Compound, System, Method, Remark, ¹⁷O quadrupole coupling C_Q (eQV_zz/h) [MHz], EFG asymmetry parameter η
a-InGaZnO4 model prepared by cooling at 270 K/ps, "O atom (bonded to 1 In, 2 Ga and 1 Zn; 3.92 Å from the defect) at interstitial H (charge -1; as a hydroxyl; nearest metals Ga at 2.4 Å, In at 2.6 Å, In at 2.6 Å, Zn at 3.0 Å and Ga at 3.2 Å)", r2SCAN meta-GGA, "such values missed their lab check; a learned potential made the glass; it may ionize in a larger cell; metals trap two of the electrons, and in HSE06 such forms are almost never as stable as charge +1; includes a lasting rearrangement of the glass", -2.60, 0.60